Calculated properties

MoO2Cl2* → MoO2Cl* + Cl* on Mo(321) already carrying 5.4 × 10¹⁴ Si adatoms/cm², surface cell area 1.11 nm² / rev-vdW-DF2 (remark: this method missed its lab check on clean surfaces' barriers; it may split as it lands; the barrier may be too high, as the path starts above the reactants' lowest state) / activation barrier from the adsorbed reactant: 0.59 eV
dissociation of adsorbed SiH2I2 into adsorbed SiHI2 and H on I-covered, Si-terminated tetragonal WSi2(112) (5.6 I nm⁻²), surface cell area 1.24 nm² / rev-vdW-DF2 (remark: this method missed its lab check on clean surfaces' barriers; the surface itself rearranges; the layer has a lower arrangement that the search missed; the barrier may be too high, as the path starts above the reactants' lowest state; the layer rearranges into a higher form than its reference, and a lower one may exist; may include a further rebuilding of the surface; a lower path, on which other bonds change too, may exist) / activation barrier from the adsorbed reactant: 2.32 eV
reaction Cu(P(CH3)3)(acac)* → Cu(P(CH3)3)* + acac* on Al-terminated θ-CuAl2(001) precovered with 15.9 Al per nm², 1.83 nm² cell, acac: acetylacetonate / r2SCAN+rVV10//rev-vdW-DF2 (remark: the same calculation in rev-vdW-DF2 missed its lab check on clean surfaces' barriers; an adsorbed state may be short-lived; the saddle has no imaginary mode on a rigid slab) / activation barrier from the adsorbed reactant: 0.20 eV
CH3CHCH2(ads) → CH3CHCH(ads) + H(ads) on the Rh(100) surface / rev-vdW-DF2 (remark: this method missed its lab check) / activation barrier from the adsorbed reactant: 0.35 eV / energy of the transition state relative to the gas-phase reactant: -1.08 eV
reaction ZrCp2Cl2* → ZrCpCl2* + (Cp)* on Al-terminated D023-ZrAl3(110) / RPBE//rev-vdW-DF2 (remark: DFT didn't follow the whole path) / activation barrier from the adsorbed reactant: 1.19 eV / energy of the transition state relative to the gas-phase reactant: 1.18 eV
reaction Ti(N(CH3)2)4* → Ti(CH3NCH2)(N(CH3)2)3* + H* on Si-terminated C54-TiSi2(111) precovered with 7.7 CH3 per nm², surface cell area 1.82 nm² / optB88-vdW//rev-vdW-DF2 (remark: the same calculation in rev-vdW-DF2 missed its lab check on clean surfaces' barriers; the surface itself rearranges) / activation barrier from the adsorbed reactant: 1.73 eV / energy of the transition state relative to the gas-phase reactant: 0.92 eV
SiCl3* → SiCl2* + Cl* on a RuSi(110) slab (CsCl type, Ru/Si-terminated) with a preadsorbed Si coverage of 14.4 nm⁻², surface cell area 0.97 nm² / RPBE//rev-vdW-DF2 / activation barrier from the adsorbed reactant: 0.84 eV
the reaction Ni(dmap)2* → Ni(dmap)* + dmap* on Al-terminated NiAl(100), dmap: 1-dimethylamino-2-propoxide / r2SCAN+rVV10//rev-vdW-DF2 (remark: the same calculation in rev-vdW-DF2 missed its lab check; a bond is so stretched that an adsorbate may be little more than its pieces) / activation barrier from the adsorbed reactant: 0.26 eV
RuCl2(CO)3* → RuCl(CO)3* + Cl* on the Al-terminated RuAl(100) surface with 3.7 C2H5/nm² preadsorbed, surface cell area 1.07 nm² / r2SCAN+rVV10//rev-vdW-DF2 (remark: the same calculation in rev-vdW-DF2 missed its lab check on clean surfaces' barriers; the layer rearranges into a higher form than its reference, and a lower one may exist) / activation barrier from the adsorbed reactant: 0.68 eV / energy of the transition state relative to the gas-phase reactant: -3.03 eV
decomposition of Si3H8* to SiH3SiH2* + SiH3* on t-MoSi2(112) with Si termination and a precoverage of 6.5 Br/nm², surface cell area 1.24 nm² / rev-vdW-DF2 (remark: this method missed its lab check on clean surfaces' barriers; the surface itself rearranges; the layer has a lower arrangement that the search missed; the barrier may be too high, as the path starts above the reactants' lowest state; the layer rearranges into a higher form than its reference, and a lower one may exist) / activation barrier from the adsorbed reactant: 1.79 eV
the reaction SiH3CH3* → CH3* + SiH3* on Si-terminated MnP-type RhSi(011) (axes b < a < c) precovered with 20.2 Rh per nm², 1.58 nm² cell / optB88-vdW//rev-vdW-DF2 (remark: the same calculation in rev-vdW-DF2 missed its lab check on clean surfaces' barriers; it may split as it lands; the path may rise further; only an estimate, as no saddle converged; further bonds break past the saddle) / activation barrier from the adsorbed reactant: 0.03 eV
reaction iPr-amd* → CH3CH(CH3)NCCH3* + CH3CH(CH3)N* on Al-terminated Ni2Al3(10-11), iPr-amd: N,N'-diisopropylacetamidinate / RPBE//rev-vdW-DF2 / activation barrier from the adsorbed reactant: 0.93 eV
reaction Co(tmeda)Cl2* → Co(tmeda)Cl* + Cl* on Co/Si-terminated CoSi(100) precovered with 5.1 CH3 per nm², 1.56 nm² cell, tmeda: tetramethylethylenediamine / rev-vdW-DF2 (remark: this method missed its lab check on clean surfaces' barriers; the barrier may be too high, as the path starts above the reactants' lowest state) / activation barrier from the adsorbed reactant: 0.91 eV / energy of the transition state relative to the gas-phase reactant: -1.03 eV
reaction NiCp(NO)* → Ni(NO)* + (Cp)* on Ni-terminated δ-Ni2Si(100) (axes b < a < c) precovered with 13.4 Si per nm², surface cell area 1.05 nm² / RPBE//rev-vdW-DF2 (remark: an adsorbed state may be short-lived; the barrier may be too high, as the path starts above the reactants' lowest state; the surface itself rearranges; DFT didn't follow the whole path) / activation barrier from the adsorbed reactant: 1.31 eV
elementary step MoO2Br2* → MoO2Br* + Br* on the Si termination of Mo3Si(110) at 11.8 nm⁻² O precoverage, surface cell area 1.35 nm² / optB88-vdW//rev-vdW-DF2 (remark: the same calculation in rev-vdW-DF2 missed its lab check on clean surfaces' barriers; the surface itself rearranges; the layer rearranges into a higher form than its reference, and a lower one may exist; the layer has a lower arrangement that the search missed; the saddle has no imaginary mode on a rigid slab) / activation barrier from the adsorbed reactant: 0.29 eV
*CH3OH → *CH3O + *H on C2H5*-precovered Ru(10-15), 5.9 C2H5* nm⁻², surface cell area 1.35 nm² / RPBE//rev-vdW-DF2 (remark: the layer has a lower arrangement that the search missed; the search may have missed a lower arrangement of the layer; the reactant is unbound in this method, so this means little) / activation barrier from the adsorbed reactant: 0.83 eV
elementary step CoH(PF3)4* → Co(PF3)4* + H* on the Si termination of CoSi2(111) at 4.7 nm⁻² I precoverage, surface cell area 1.49 nm² / RPBE//rev-vdW-DF2 (remark: the reactant is unbound in this method, so this means little) / activation barrier from the adsorbed reactant: 1.85 eV
cleavage of CH2CH* into C2H2* and H* on Al/Cu-terminated η2-CuAl(001) (setting with b shortest and a longest) / optB88-vdW//rev-vdW-DF2 (remark: the same calculation in rev-vdW-DF2 missed its lab check) / activation barrier from the adsorbed reactant: 1.01 eV
reaction HfH(cyclo[CCHCHCHCH])* → Hf(cyclo[CCHCHCHCH])* + H* on Hf/N-terminated HfN(100) / RPBE//rev-vdW-DF2 / activation barrier from the adsorbed reactant: 1.33 eV
the reaction AlH2(N(CH3)3)* → AlH2* + N(CH3)3* on Pt(111) / optB88-vdW//rev-vdW-DF2 (remark: the same calculation in rev-vdW-DF2 missed its lab check; a pose with a barely broken bond is lower; the path may rise further; only an estimate, as no saddle converged; further bonds break past the saddle) / activation barrier from the adsorbed reactant: 0.28 eV
elementary step (CH3)2NNH2* → CH3N(CH2)NH2* + H* on Ir(111) precovered with 1.9 cyclopentadienyl groups per nm², surface cell area 1.61 nm² / RPBE//rev-vdW-DF2 (remark: the layer has a lower arrangement that the search missed) / activation barrier from the adsorbed reactant: 0.87 eV
CH3CH2I(ads) → CH2CH2I(ads) + H(ads) on the Co(0001) surface / r2SCAN+rVV10//rev-vdW-DF2 (remark: the same calculation in rev-vdW-DF2 missed its lab check; the path may rise further; only an estimate, as no saddle converged; a reactant or product has no intact minimum; further bonds break past the saddle) / activation barrier from the adsorbed reactant: 0.28 eV / energy of the transition state relative to the gas-phase reactant: -0.92 eV
Al(acac)(CH3)2(a) = Al(acac)(CH3)(a) + CH3(a) on Ni(111), acac: acetylacetonate / r2SCAN+rVV10//rev-vdW-DF2 (remark: the same calculation in rev-vdW-DF2 missed its lab check; a pose with a barely broken bond is lower; DFT didn't follow the whole path) / activation barrier from the adsorbed reactant: 0.21 eV
elementary step AlH(CH3)2* → Al(CH3)2* + H* on IrAl(110) (Al/Ir termination, CH2CHCH2 precoverage 2.9 nm⁻²), surface cell area 1.02 nm² / RPBE//rev-vdW-DF2 (remark: an earlier saddle may be higher) / activation barrier from the adsorbed reactant: 1.35 eV / reverse activation barrier from the separately adsorbed products: 1.42 eV / energy of the transition state relative to the gas-phase reactant: -0.34 eV